Simulation summary

crystal	space group	functional	remark	calculated electronic band gap [eV]
EuYSi₄N₇	P6₃mc	HSE	-	2.8
Cs3NdDy2Te6	C2/m	HSE	4f levels left out	1.9
C₁₃H₁₅F₅OZn	P-1	r²SCAN+rVV10	-	4.5
SrZnPoO5	C2/c	HSE	-	2.0